First-principles data

SrCoF6 (R-3m) by r2SCAN+U => calculated band gap 2.06 eV
AgSn2As3 (Cc) by r2SCAN+rVV10 => net magnetization 0.00 Bohr magnetons per atom